{"formula": "sanmartinite (ZnWO4)", "case": "substitutional phosphorus on the oxygen site (2-fold site), 1 in 16", "xc": "DFT-LDA", "total spin magnetic moment of the cell [Bohr magnetons]": 1, "max. atomic spin moment ms [Bohr magnetons]": 0.552}
{"formula": "GaY3N4", "sg": "P3m1", "case": "neutral missing nitrogen atom (site 2 of 4), 32-atom cell", "xc": "GGA-PBE", "remark": "doubtful: the moment doesn't fit the electron count, so bands are partly filled on this k-mesh", "total spin magnetic moment of the cell [Bohr magnetons]": 0.555, "max. atomic spin moment ms [Bohr magnetons]": 0.032}